First-principles data

Compound & Symmetry & System & Method & Remark & Isotropic hyperfine constant a(²⁵Mg) [MHz] & Dipolar hyperfine constant b(²⁵Mg) with A∥ = a + 2b [MHz] \\
\hline
magnesium oxide & #225 & N-vacancy pair ($\mathrm{N_{O}}$–$\mathrm{V_{Mg}}$), charge -2, spin 1/2, about C4v symmetry, nucleus: Mg with 5 O at 2.07 to 2.11 Å and 1 N at 2.10 Å, 2.1 Å from the atom with the most spin & HSE06 & the isotropic part lacks core polarization & -17.4 & -2.82 \\